Compound, Space group, Case, experiment, Method, Remark, Result
tetragonal AgPd₃Ge, I4/mmm, -, -, r2SCAN, -, enthalpy of formation -0.16 eV per atom
trigonal GaNi₂Ta₃, P3̄m1, -, -, r2SCAN, -, total magnetic moment per atom 0.00 μ_B/atom
tetragonal AlPO₄, P4₂/mmc, -, -, r2SCAN, -, calculated minimum direct band gap 4.00 eV
orthorhombic Li₇SbTe₂, Imm2, -, -, r2SCAN, -, shear modulus 21 GPa; modulus of elasticity 51 GPa
monoclinic MoFeF₆, P2/c, -, -, HSE06, -, enthalpy of formation -2.61 eV per atom
CaGeO3, I41/a, -, bulk modulus 124 GPa (garnet), r2SCAN, -, bulk modulus 129 GPa
hexagonal ScZn₃N₃, P6₃/mmc, compare: mixture, -, BEEF-vdW against the same mixture relaxed again, -, ΔE vs. competing-phase mixture (BEEF-vdW) 0.0 meV atom⁻¹
Hf2Mo2N, P4/mmm, -, -, r2SCAN, -, V/N 15.1 A^3/atom
hexagonal Ba₃B₂, P6₃/mcm, -, -, r2SCAN, the magnetic order is undecided, total magnetic moment per atom 0.24 μ_B/atom
tetragonal MoSr₂O₄, I4/mmm, -, -, HSE06, -, V/N 14.2 A^3/atom
tetragonal TiSi₂N₄, I4̄2d, -, -, r2SCAN, -, total magnetic moment per atom 0.00 μ_B/atom
rhombohedral Hf₂PbSrO₆, R3, -, -, HSE06, -, calculated minimum direct band gap 4.64 eV; calculated Eg (with SOC) 4.21 eV